{"formula": "Al2 Gd2 Mg1", "sg": "P4/mbm, tetragonal", "xc": "r²SCAN", "formation energy [eV per atom]": -0.3}
{"formula": "LaRhTe", "sg": "R3m", "xc": "r²SCAN", "formation energy [eV per atom]": -1.3}
{"formula": "Ca1 Fe1 N2", "sg": "I-42d, tetragonal", "xc": "GGA-PBE", "density [g/cm³]": 4.14, "cohesive energy [eV/atom]": 4.77, "states at Fermi level [per eV per atom]": 0.49}
{"formula": "Co1 La2 Mn1 O6", "sg": "P21/c, monoclinic", "xc": "r2SCAN+U", "density [g/cm³]": 6.84}
{"formula": "Au1 C1 Cl1 O1", "sg": "Cmcm, orthorhombic", "xc": "HSE", "calculated least direct gap [eV]": 3.80}
{"formula": "Li2 O4 Zn3", "sg": "Pmn21, orthorhombic", "xc": "r²SCAN", "magnetic moment [μB per atom]": 0.0}
{"formula": "Li1 O4 Si1 Y1", "sg": "Fdd2, orthorhombic", "xc": "r²SCAN", "volume [Å³ per atom]": 12}
{"formula": "Bi1 Cu1 F6", "sg": "C2/m, monoclinic", "xc": "r²SCAN", "volume [Å³ per atom]": 13}
{"formula": "CsAg2As", "sg": "I41/amd", "xc": "r2SCAN+rVV10", "volume [Å³ per atom]": 34}
{"formula": "NaMn3Te4", "sg": "P63/mmc", "xc": "r²SCAN", "formation energy [eV per atom]": -0.6}
{"formula": "C1 Cd2 F2 N2", "sg": "P2/m, monoclinic", "xc": "HSE", "calculated least direct gap [eV]": 3.28}
{"formula": "Br4 Cl2 Cs3 Sc1", "sg": "C2/c, monoclinic", "xc": "GGA-PBE", "volume [Å³ per atom]": 47}
{"formula": "Cs2CuInBr6", "sg": "Fm-3m", "xc": "r²SCAN", "volume [Å³ per atom]": 31}
{"formula": "B1 Be4", "sg": "P4/nmm, tetragonal", "xc": "r²SCAN", "formation energy [eV per atom]": 0.0, "experimental value": "formation enthalpy = -18.8 kcal/mol (298 K)"}
{"formula": "As2 Ga1 K2 Li1", "sg": "Pmmn, orthorhombic", "xc": "r2SCAN+rVV10", "formation energy [eV per atom]": -0.6}
{"formula": "Be1 C2 Li2 O6", "sg": "C2, monoclinic", "xc": "PBE0", "volume [Å³ per atom]": 11}